First-principles data

Sc7Ni2Te2 [Imm2] | r2SCAN+rVV10 | formation energy per atom -0.70 eV/atom
TlDy6S4 [Cmcm] | r2SCAN | formation energy per atom -1.80 eV/atom
Bi2AsS2 [C2/m, no. 12] | rev-vdW-DF2 | formation energy per atom -0.27 eV/atom
Cs2ZnZrSe4 [Fddd, no. 70] | r2SCAN | formation energy per atom -1.42 eV/atom